Computed values

- I (iodine) [Immm], r²SCAN geometry, a < b < c setting: r2SCAN with spin–orbit coupling + Boltzmann transport with a constant relaxation time (remark: the same calculation in r2SCAN missed its lab check on Hall coefficients for a constant mean free path; without dispersion, so weakly bound layers or chains may lie too far apart; the lattice has imaginary phonons at 295 K in one or more functionals; a component's sign depends on the scattering that is assumed; so anisotropic that a polycrystal's value can lie far from the mean; numerically unsure, as it hardly conducts in one direction) low-field ordinary Hall constant at 295 K for a field applied along the a direction (positive if hole-like) 3.61 ×10⁻¹⁰ m³/C, ordinary Hall coefficient R$_0$ at 295 K in a weak field parallel to b (negative for electron-like carriers) -1.33 ×10⁻¹⁰ m³/C, normal Hall coefficient at 295 K in a weak magnetic field parallel to c (negative for n-type conduction) 0.739 ×10⁻¹⁰ m³/C, low-field ordinary Hall constant at 295 K, averaged over field directions (positive if hole-like) 1.01 ×10⁻¹⁰ m³/C
- TiOsP [P$\bar{6}$2m], r2SCAN lattice parameters and atomic positions: PBEsol + Boltzmann transport with a constant relaxation time (remark: the same calculation in r2SCAN missed its lab check on Hall coefficients for a constant mean free path; a component's sign depends on the scattering that is assumed; so anisotropic that a polycrystal's value can lie far from the mean) low-field ordinary Hall constant at 295 K for a field applied along the a direction (positive if hole-like) -1.65 ×10⁻¹⁰ m³/C, normal Hall coefficient at 295 K in a weak magnetic field parallel to c (negative for n-type conduction) 9.33 ×10⁻¹⁰ m³/C, low-field ordinary Hall constant at 295 K, averaged over field directions (positive if hole-like) 2.01 ×10⁻¹⁰ m³/C
- TiSb2 [I4/mcm], r2SCAN structure: LAK + Boltzmann transport with a constant mean free path (remark: the same calculation in r2SCAN missed its lab check) low-field ordinary Hall constant at 295 K for a field applied along the a direction (positive if hole-like) -70.7 ×10⁻¹⁰ m³/C, normal Hall coefficient at 295 K in a weak magnetic field parallel to c (negative for n-type conduction) 28.0 ×10⁻¹⁰ m³/C, low-field ordinary Hall constant at 295 K, averaged over field directions (positive if hole-like) -37.8 ×10⁻¹⁰ m³/C
- Hf2InC MAX phase [P63/mmc], r2SCAN structure: PBEsol + Boltzmann transport with a constant mean free path (remark: the same calculation in r2SCAN missed its lab check; the mean Hall coefficient's sign depends on the scattering that is assumed; so anisotropic that a polycrystal's value can lie far from the mean) low-field ordinary Hall constant at 295 K for a field applied along the a direction (positive if hole-like) 0.660 ×10⁻¹⁰ m³/C, normal Hall coefficient at 295 K in a weak magnetic field parallel to c (negative for n-type conduction) 3.81 ×10⁻¹⁰ m³/C, low-field ordinary Hall constant at 295 K, averaged over field directions (positive if hole-like) 1.71 ×10⁻¹⁰ m³/C
- NbRhP [Pnma], structure optimized with r2SCAN, axes chosen so that c > a > b: r2SCAN + Boltzmann transport with a constant mean free path (remark: this method missed its lab check; a component's sign depends on the scattering that is assumed) low-field ordinary Hall constant at 295 K for a field applied along the a direction (positive if hole-like) 0.202 ×10⁻¹⁰ m³/C, ordinary Hall coefficient R$_0$ at 295 K in a weak field parallel to b (negative for electron-like carriers) -5.60 ×10⁻¹⁰ m³/C, normal Hall coefficient at 295 K in a weak magnetic field parallel to c (negative for n-type conduction) -2.58 ×10⁻¹⁰ m³/C, low-field ordinary Hall constant at 295 K, averaged over field directions (positive if hole-like) -2.66 ×10⁻¹⁰ m³/C
- BaCu2Ga [R-3m]: PBEsol + Boltzmann transport with electron-phonon scattering (remark: the same calculation in r2SCAN missed its lab check on Hall coefficients for a constant mean free path; so anisotropic that a polycrystal's value can lie far from the mean) low-field ordinary Hall constant at 295 K for a field applied along the a direction (positive if hole-like) 1.15 ×10⁻¹⁰ m³/C, normal Hall coefficient at 295 K in a weak magnetic field parallel to c (negative for n-type conduction) 1.53 ×10⁻¹⁰ m³/C, low-field ordinary Hall constant at 295 K, averaged over field directions (positive if hole-like) 1.27 ×10⁻¹⁰ m³/C, Hall mobility μ$_H$ limited by electron-phonon scattering (T = 295 K, from orientationally averaged quantities) 5.5 cm²/Vs
- Ru$_2$Al$_3$ [I4/mmm], r2SCAN lattice parameters and atomic positions: r2SCAN + Boltzmann transport with a constant mean free path (remark: this method missed its lab check; so anisotropic that a polycrystal's value can lie far from the mean) low-field ordinary Hall constant at 295 K for a field applied along the a direction (positive if hole-like) 2.93 ×10⁻¹⁰ m³/C, normal Hall coefficient at 295 K in a weak magnetic field parallel to c (negative for n-type conduction) 3.74 ×10⁻¹⁰ m³/C, low-field ordinary Hall constant at 295 K, averaged over field directions (positive if hole-like) 3.20 ×10⁻¹⁰ m³/C
- Ni3Ti-type HfPt$_3$, r2SCAN lattice parameters and atomic positions: PBEsol + Boltzmann transport with a constant relaxation time (remark: the same calculation in r2SCAN missed its lab check on Hall coefficients for a constant mean free path; a component's sign depends on the scattering that is assumed) low-field ordinary Hall constant at 295 K for a field applied along the a direction (positive if hole-like) 31.5 ×10⁻¹⁰ m³/C, normal Hall coefficient at 295 K in a weak magnetic field parallel to c (negative for n-type conduction) 103 ×10⁻¹⁰ m³/C, low-field ordinary Hall constant at 295 K, averaged over field directions (positive if hole-like) 55.5 ×10⁻¹⁰ m³/C
- Li$_2$CdSn [Fm$\bar{3}$m], r2SCAN lattice parameters and atomic positions: HSE06 + Boltzmann transport with a constant mean free path (remark: the same calculation in r2SCAN missed its lab check; the lattice has imaginary phonons at 295 K in one or more functionals; the mean Hall coefficient's sign depends on the scattering that is assumed) normal Hall coefficient at 295 K (low field, negative for n-type conduction) 1.38 ×10⁻¹⁰ m³/C
- Pd7Se2 [P21/c], r2SCAN structure, axes b < a < c: LAK + Boltzmann transport with a constant relaxation time (remark: the same calculation in r2SCAN missed its lab check on Hall coefficients for a constant mean free path; the mean Hall coefficient's sign depends on the scattering that is assumed) low-field ordinary Hall constant at 295 K, averaged over field directions (positive if hole-like) 0.682 ×10⁻¹⁰ m³/C
- CaHg2 [P6/mmm]: r2SCAN + Boltzmann transport with electron-phonon scattering (remark: this method missed its lab check on Hall coefficients for a constant mean free path) low-field ordinary Hall constant at 295 K for a field applied along the a direction (positive if hole-like) 0.831 ×10⁻¹⁰ m³/C, normal Hall coefficient at 295 K in a weak magnetic field parallel to c (negative for n-type conduction) 5.55 ×10⁻¹⁰ m³/C, low-field ordinary Hall constant at 295 K, averaged over field directions (positive if hole-like) 2.40 ×10⁻¹⁰ m³/C, Hall mobility μ$_H$ limited by electron-phonon scattering (T = 295 K, from orientationally averaged quantities) 10 cm²/Vs
- B2 AuCd [Pm-3m], r2SCAN structure: r2SCAN + Boltzmann transport with a constant relaxation time (remark: this method missed its lab check on Hall coefficients for a constant mean free path; the lattice has imaginary phonons at 295 K in one or more functionals; the mean Hall coefficient's sign depends on the scattering that is assumed) normal Hall coefficient at 295 K (low field, negative for n-type conduction) -0.064 ×10⁻¹⁰ m³/C
- Lu$_2$Ni$_2$In [Cmmm], geometry optimized at the r²SCAN level, axis convention c < a < b: r2SCAN + Boltzmann transport with a constant mean free path (remark: this method missed its lab check; a component's sign depends on the scattering that is assumed; so anisotropic that a polycrystal's value can lie far from the mean) low-field ordinary Hall constant at 295 K for a field applied along the a direction (positive if hole-like) -4.01 ×10⁻¹⁰ m³/C, ordinary Hall coefficient R$_0$ at 295 K in a weak field parallel to b (negative for electron-like carriers) 0.441 ×10⁻¹⁰ m³/C, normal Hall coefficient at 295 K in a weak magnetic field parallel to c (negative for n-type conduction) 0.052 ×10⁻¹⁰ m³/C, low-field ordinary Hall constant at 295 K, averaged over field directions (positive if hole-like) -1.17 ×10⁻¹⁰ m³/C
- Ta$_2$B (ditantalum boride) [I4/mcm], r2SCAN lattice parameters and atomic positions: r2SCAN with spin–orbit coupling + Boltzmann transport with a constant relaxation time (remark: the same calculation in r2SCAN missed its lab check on Hall coefficients for a constant mean free path; the lattice has imaginary phonons at 295 K in one or more functionals; so anisotropic that a polycrystal's value can lie far from the mean) low-field ordinary Hall constant at 295 K for a field applied along the a direction (positive if hole-like) -0.771 ×10⁻¹⁰ m³/C, normal Hall coefficient at 295 K in a weak magnetic field parallel to c (negative for n-type conduction) 3.15 ×10⁻¹⁰ m³/C, low-field ordinary Hall constant at 295 K, averaged over field directions (positive if hole-like) 0.536 ×10⁻¹⁰ m³/C
- LaCoAl$_4$ [Pmma], crystal structure from r²SCAN, cell edges b, c, a in order of increasing length: LAK + Boltzmann transport with a constant relaxation time (remark: the same calculation in r2SCAN missed its lab check on Hall coefficients for a constant mean free path; a component's sign depends on the scattering that is assumed) low-field ordinary Hall constant at 295 K for a field applied along the a direction (positive if hole-like) 49.4 ×10⁻¹⁰ m³/C, ordinary Hall coefficient R$_0$ at 295 K in a weak field parallel to b (negative for electron-like carriers) 38.3 ×10⁻¹⁰ m³/C, normal Hall coefficient at 295 K in a weak magnetic field parallel to c (negative for n-type conduction) 50.5 ×10⁻¹⁰ m³/C, low-field ordinary Hall constant at 295 K, averaged over field directions (positive if hole-like) 46.1 ×10⁻¹⁰ m³/C
- Ni$_8$Bi$_8$SI [P4], r2SCAN lattice parameters and atomic positions: LAK + Boltzmann transport with a constant mean free path (remark: the same calculation in r2SCAN missed its lab check; a component's sign depends on the scattering that is assumed; so anisotropic that a polycrystal's value can lie far from the mean) low-field ordinary Hall constant at 295 K for a field applied along the a direction (positive if hole-like) 0.829 ×10⁻¹⁰ m³/C, normal Hall coefficient at 295 K in a weak magnetic field parallel to c (negative for n-type conduction) -16.2 ×10⁻¹⁰ m³/C, low-field ordinary Hall constant at 295 K, averaged over field directions (positive if hole-like) -4.83 ×10⁻¹⁰ m³/C